According to r2SCAN with spin–orbit coupling, the Mn-Pt-Zn compound MnPt₃Zn₄ (space group I4/mmm, no. 139) has a manganese orbital moment m_orb for S ∥ c of 0.029 μ_B and a Mn orbital moment for magnetization along the a axis of 0.007 μ_B. According to r2SCAN with spin–orbit coupling, the Sc-Mn-Zn compound Sc₃MnZn₂ (space group P4/mmm, no. 123) has a manganese orbital moment m_orb for S ∥ c of 0.012 μ_B and a Mn orbital moment for magnetization along the a axis of 0.012 μ_B. According to r2SCAN with spin–orbit coupling, the Hf-Ta-Mn compound HfTaMn₄ (space group P3̄m1, no. 164) has a m_orb(Hf) for M ∥ [0.50 1 −0.40] of -0.014 μ_B, a m_orb(Ta) for M ∥ [0.50 1 −0.40] of 0.010 μ_B, a m_orb(Hf) for M ∥ [0.50 1 0.73] of -0.007 μ_B and a m_orb(Ta) for M ∥ [0.50 1 0.73] of 0.005 μ_B. At the r2SCAN with spin–orbit coupling level, the Fe-Pt-Cu compound Fe₂PtCu (space group P4/mmm, no. 123) shows an iron orbital moment m_orb for S ∥ c of 0.069 μ_B, a copper orbital moment m_orb for S ∥ c of 0.004 μ_B, a Fe orbital moment for magnetization along the a axis of 0.065 μ_B and a Cu orbital moment for magnetization along the a axis of -0.001 μ_B.